Computed values

| compound | theory | remark | result |
|---|---|---|---|
| film of copper(111) on N-ended ε-Fe2N-type ditantalum nitride (−12−11) | r2SCAN+rVV10 | - | work of separation 2.90 J/m²; metal–substrate work of adhesion W_a (not exceeding 2σ_metal) 2.90 J/m²; angle of contact 55.6 degrees; interface spacing 1.42 angstrom |
| P63/mcm Hf5Al3N(10-11) on P-62m SrAs(10-10) | r2SCAN+rVV10 | this method failed a lab check: work of separation | work of separation 1.96 J/m² |